DFT results

With r2SCAN, we obtain for NiCu3 (Pm-3m) (on the lattice of PtCu3) a net magnetization of 0.00 μB/atom.
With PBE, we obtain for WCo2Ag (P4/mmm) (on the lattice of TaCo2Ag) a net magnetization of 0.00 μB/atom.
With LDA, we obtain for cubic LiNi2Sn (Fm-3m) (in the unit cell of MgNi2Sn) a net magnetization of 0.00 μB/atom.
With r2SCAN, we obtain for hexagonal TaVC2 (P-6m2) (in the unit cell of TaNbC2) a net magnetization of 0.40 μB/atom.
With PBE, we obtain for cubic Ru3Al (Fm-3m) a net magnetization of 0.36 μB/atom.
Calculations on rhombohedral HfVN2 (R3m) with rVV10 yield a net magnetization of 0.34 μB/atom.
Calculations on cubic MoAu3 (Fm-3m) with LDA (remark: not the ground state) yield a net magnetization of 0.09 μB/atom.
Calculations on C15 Laves phase BaRh2 with WC (remark: doubtful) yield a net magnetization of 0.00 μB/atom.
Calculations on C15 CaNi2 (Fd-3m) (in the unit cell of YNi2) with r2SCAN yield a net magnetization of 0.13 μB/atom.
Calculations on tetragonal AgRh (P4/mmm) with PBE yield a net magnetization of 0.35 μB/atom.
Calculations on cubic titanium dichloride (TiCl2) (Fm-3m) with PBE yield a net magnetization of 0.67 μB/atom.
With revPBE, we obtain for AgCNi3 (Pm-3m) (on the lattice of MgCNi3) a net magnetization of 0.14 μB/atom.